Computed values

Ge2Mn2Ni3 (P-4m2, no. 115) | DFT-r2SCAN | volume 13 Å³ per atom
Sc3Ge (Cmcm) | DFT-r2SCAN | bulk modulus 72 GPa